First-principles data

B3LYP-D4/C-PCM with 12 explicit outer waters gives [Y(HO₂)(H₂O)₆]2+ in water (dodecahedral, singlet, ligand bound by 1 O and 1 OH, protonated at coordinated O; ligand, in any protonation state: peroxide) a mean bond length from Y to the ligand's O of 2.258 Å, a mean bond length from Y to the ligand's OH of 2.420 Å, a mean bond length from Y to water of 2.419 Å, a number of hydrogen bonds donated to the outer waters of 13 and a number of hydrogen bonds accepted from the outer waters of 6.